DFT results

r²SCAN gives O vacancy with 2 added H atoms near the amorphous ZrO2/amorphous SiO2 interface (0.3 Å into the amorphous ZrO2 from interface 1) (remark: one site in one model; not checked against measurements) a binding energy relative to 2 separated H interstitials 4.0 Å deep in amorphous SiO2 (positive for binding), with the Fermi level at the a-ZrO2 CBM of 1.78 eV.